GGA-PBEsol gives in-plane Sc diffusion at the Rh(111)/TiN(111) coincidence interface (Ti-terminated TiN) (domain-matched at 16:13 surface unit cells, 13.9° twist, TiN carrying strains of -0.4% and -0.4%) (remark: the same calculation in r2SCAN missed its lab check; an idealized interface; metastable, as the host can rebuild around the defect) an energy of the pair of substitutional Sc and a vacancy on Rh sites above the most stable state of Sc there of 1.38 eV.